First-principles data

r2SCAN ΔSCF on r2SCAN+rVV10 geometries gives a surface Hf atom (bonded to 6 O, and to N of the adsorbate; 3.2 Å below the adsorbate-free surface's top heavy atom) beside intact adsorbed SiH3(NMe2) on a-HfO2 functionalized with OH at 6.7 groups/nm² (coverage 0.84 per nm²) (remark: its lab check passed, but had no case like this; one small patch, and a learned potential made the glass; less sure for a transition metal in a compound) a Hf 4f7/2 core-level shift with respect to the substrate line of 0.24 eV, a Hf 4f7/2 XPS shift due to initial-state effects, measured from the substrate's own peak of 0.21 eV and a final-state contribution to the Hf 4f7/2 core-level shift relative to the substrate peak of 0.03 eV.